DFT results

[LAK on r2SCAN geometries] InGaZnO4 in the amorphous state, O vacancy (charge +1; the missing O was bonded to 2 In and 2 Zn; nearest metals In at 2.1 Å, Zn at 2.4 Å, In at 2.4 Å, Zn at 2.8 Å and Zn at 3.8 Å) (remark: not checked against measurements; a learned potential made the glass; it may ionize in a larger cell; this form is never the stable one in HSE06): standard deviation of the full EPR spectrum due to In, Ga and H hyperfine splittings = 460.0 mT, standard deviation of the full EPR spectrum due to In, Ga and H hyperfine splittings excluding the largest-contributing nucleus = 50.7 mT, normalized participation ratio of the spin density (~170-atom cell) = 0.057